First-principles data

Compound	System	Functional	Remark	C_Q(¹⁷O) [MHz]	Quadrupole asymmetry parameter η
amorphous InGaZnO₄	O atom (bonded to 1 In and 3 Zn; 3.18 Å from the defect) at interstitial H (charge +1; as a hydroxyl; nearest metals Ga at 2.5 Å, Zn at 2.5 Å, Zn at 2.7 Å, Ga at 2.8 Å and Ga at 3.0 Å)	r2SCAN meta-GGA	such values missed their lab check; a learned potential made the glass; includes a lasting rearrangement of the glass	-1.34	0.76